AlB2N2P [P3m1] by DFT (PBEsol) => calculated band gap 0.00 eV
LiMg [P4/mmm], 1 + 1 superlattice by RPBE => calculated band gap 0.00 eV